DD-PBE0 on HSE06 geometries gives the nitrogen–platinum complex (N(Si)–Pt(Si)) in diamond cubic silicon (Fd-3m) (charge 0, spin 1/2, about C1 symmetry, nucleus: Pt with 3 Si at 2.33 to 2.37 Å and 1 N at 2.48 Å, part of the defect and with the most spin) (remark: transition-metal guests' couplings missed their lab check; this charge is never the stable one; the orbital term is left out, and may be large) an axial ¹⁹⁵Pt hyperfine coupling b (A∥ = a + 2b) of 248 MHz.